At the SevenNet-l3i5 (machine-learned potential) level, Te5S3 (Pm-3m) (remark: doubtful: the cell and its end members may not have kept one structure) shows an energy of mixing from Te and S in the Pm-3m structure of -10.99 meV/atom.